First-principles data

Compound & System & Theory & Remark & Binding energy to a neighbouring Hf vacancy (positive if they attract) [eV] & Activation energy of the vacancy hop relative to Hf's own (barrier difference less binding) [eV] \\
\hline
amorphous Hf₄₁Si₁₁N₄₈ with one Hf atom replaced by Cu & sample mean, one value per site & RPBE on r2SCAN geometries & not checked against measurements; a learned potential made the glass; some hops differ from the host atom's; sites were chosen for an easy hop of the host's atom & -0.43 & -0.55 \\